[DFT (PBE)] ordered Al0.5Ga0.5Sb (P3m1) (remark: doubtful: the cell and its end members may not have kept one structure): mixing energy relative to AlSb and GaSb in the P63mc structure = 2.544 meV atom⁻¹
[r2SCAN+D3(BJ)] ordered Al0.75Ga0.25Sb (P3m1) (remark: doubtful: it includes the strain energy of another functional's geometry): mixing energy relative to AlSb and GaSb in the P63mc structure = 1.345 meV atom⁻¹